Calculated properties

O substituting for N at the Σ13 (510)[001] symmetric tilt grain boundary in rock-salt TiN, most stable site, one solute atom per 0.91 nm² by r2SCAN → r_min(O–Ti) measured from the solute 2.12 Å, r_min(O–N) measured from the solute 2.92 Å, O solute charge from Bader analysis -1.43 e, oxygen solute atomic volume from Voronoi analysis 15.0 Å3